Task: estimate the OFR2 result for FeCo2SiGe (Pmma) (remark: doubtful: it includes the strain energy of another functional's geometry).
Answer: excess enthalpy over a mechanical mixture of Pmma FeCo2Ge2 and Pmma FeCo2Si2 13.50 meV atom⁻¹